Calculated properties

1. MgZnSiO₄ (C2/m, No. 12), -1% [010] uniaxial strain: r2SCAN E(ε) − E(0) 0.376 meV per atom, tension-positive uniaxial stress -1.080 GPa